Crystal & System & Functional & Remark & Maximum possible log10 k∞ at 200 °C, k∞ in s⁻¹ & Maximum possible log10 k∞ at 300 °C, k∞ in s⁻¹ & Maximum possible log10 k∞ at 400 °C, k∞ in s⁻¹ \\
\hline
gas-phase reaction Mg(NCO)2 → Mg(NCO) + NCO & - & a collision-limit estimate on ωB97M-V//PBE0-D3(BJ) & not checked against measurements & -32.6 & -23.6 & -17.3 \\
the gas-phase reaction TaEtCl4 → TaCl4 + Et & - & a collision-limit estimate on ωB97M-V//PBE0-D3(BJ) & not checked against measurements & -2.9 & 1.0 & 3.8 \\
gas-phase reaction [MgPh2]2 → 2 MgPh2 & - & a collision-limit estimate on ωB97M(2)//PBE0-D3(BJ) & not checked against measurements & 3.7 & 6.6 & 8.5 \\
gas-phase reaction CuF → Cu + F & - & a collision-limit estimate on r²SCAN-D4//PBE0-D3(BJ) & not checked against measurements & -30.4 & -22.5 & -16.9 \\
gas-phase reaction GaCpCl2 → GaCpCl + Cl & - & a collision-limit estimate on CCSD(T)//PBE0-D3(BJ) & not checked against measurements & -27.1 & -19.3 & -13.9 \\
the gas-phase reaction CrCp2 → CrCp + Cp & - & a collision-limit estimate on ωB97M-V//PBE0-D3(BJ) & not checked against measurements; a ground state's spin is unsure & -20.8 & -13.6 & -8.6 \\
the gas-phase reaction InH2(vinyl) → InH2 + vinyl & - & a collision-limit estimate on ωB97M(2)//PBE0-D3(BJ) & not checked against measurements & -16.0 & -10.1 & -5.9 \\
gas-phase reaction Mo(OiPr)6 → Mo(OiPr)5 + OiPr & - & a collision-limit estimate on PBE0-D3(BJ) & not checked against measurements & -1.1 & 2.8 & 5.5 \\
gas-phase reaction SeCl2 → SeCl + Cl & - & a collision-limit estimate on ωB97M-V//PBE0-D3(BJ) & not checked against measurements & -10.8 & -6.2 & -2.9 \\
gas-phase reaction YCl2(OMe) → YCl2 + OMe & - & a collision-limit estimate on ωB97M-V//PBE0-D3(BJ) & not checked against measurements & -36.7 & -27.2 & -20.6 \\
gas-phase reaction BiMe2(hmds) → BiMe2 + hmds & hmds: bis(trimethylsilyl)amido & a collision-limit estimate on ωB97M(2)//PBE0-D3(BJ) & not checked against measurements & -8.0 & -3.0 & 0.5 \\
gas-phase reaction TaBr4 → TaBr3 + Br & - & a collision-limit estimate on PBE0-D3(BJ) & not checked against measurements; a ground state's spin is unsure & -23.2 & -16.1 & -11.1 \\
gas-phase reaction [HfF4]2 → 2 HfF4 & - & a collision-limit estimate on PBE0-D3(BJ) & not checked against measurements & 7.9 & 9.6 & 10.8 \\
the gas-phase reaction Si(GeH3)(NMe2)3 → Si(NMe2)3 + GeH3 & - & a collision-limit estimate on ωB97M(2)//PBE0-D3(BJ) & not checked against measurements & -15.8 & -9.7 & -5.5 \\
gas-phase reaction ZrCl2(NMe2)2 → ZrCl2(NMe2) + NMe2 & - & a collision-limit estimate on ωB97M(2)//PBE0-D3(BJ) & not checked against measurements & -22.3 & -15.0 & -10.0 \\
gas-phase reaction GaH2(OH) → GaH(OH) + H & - & a collision-limit estimate on ωB97M(2)//PBE0-D3(BJ) & not checked against measurements & -20.0 & -13.6 & -9.1 \\